First-principles data

[r2SCAN+rVV10] OH-covered monoclinic HfO2(-111) (2.3 terminal OH nm⁻², 2.3 bridging OH nm⁻²), band of the skeletal bend at C bonded to C and three F (mixed with the symmetric C-F stretch of CF bonded to C and two F; skeletal bend at C bonded to C and two O; the highest in wavenumber of 4 such; one mode per cell) at the reacting site after the step OH* + CF3COOH → O2CCF3* + H2O, A_cell = 1.3 nm² (remark: the product may have lower forms): relative contribution of the named vibration to the band = 38 %